Computed values

Crystal, Space group, Case, Method, Lowest optical phonon at the zone centre (negative if imaginary) [cm⁻¹]
hcp palladium, P63/mmc, "(10-10) plane strained biaxially by +2%, remaining dimensions unchanged", r²SCAN, 45.75